Calculated properties

Compound  System  Functional  Remark  Closest bonding distance of adsorbate N to surface Ta [angstrom]
NF₃ adsorbate on a distorted, bare cubic TaN(100) slab  coverage 0.65 per nm², reacted: split into N (on Ta) and 3 × F (on Ta), 3 F-N bonds opened  vdW-DF2  the slab relaxes otherwise than in r2SCAN+rVV10; the thin slab distorts; the surface is metastable, as it has a lower form  1.90